| Crystal | Space group | Case | Theory | Remark | Result |
|---|---|---|---|---|---|
| rutile GeO2 | P4_2/mnm, No. 136 | N incorporated on the O sublattice, charge +2, spin 1/2, about C1 symmetry, nucleus: O with 3 Ge at 1.89 to 1.92 Å, 2.34 Å from the atom with the most spin | DD-PBE0 on HSE06 geometries | this charge is never the stable one | isotropic hyperfine interaction with the oxygen-17 nucleus -11.8 MHz; electron–nuclear dipolar coupling constant T for ¹⁷O (A∥ = A_iso + 2T) -14.8 MHz; ¹⁷O C_Q 7.47 MHz; Voronoi spin population of the atom 0.078 electrons |
| Cu (fcc) sigma-3 (111)[1-10] symmetric tilt grain boundary containing B | - | one segregated atom for every 0.66 nm² of boundary | r2SCAN | not checked against measurements | ΔE_FS, interstitial solute from bulk Cu to the cleaved surface, solute not relocated after cleavage (negative if bound) -0.36 eV |
| w-AlN | - | Ru incorporated on the Al sublattice, μ_tot(q = +2) = 1 μB, μ_tot(q = +1) = 0 μB | HSE06 | such barriers missed their lab check, and real ones can be far lower | E_b (Marcus), hole capture, q = +1 0.02 eV |
| wurtzite GaN | P6_3mc, No. 186 | Cu incorporated on the Ga sublattice, charge +1, spin 3/2, about C3v symmetry, nucleus: Ga with 4 N at 1.94 to 1.96 Å, 5.2 Å from the atom with the most spin | PBEsol on HSE06 geometries | - | ⁶⁹Ga nuclear quadrupole coupling eQV_zz/h 4.67 MHz; Voronoi spin population of the atom -0.001 electrons |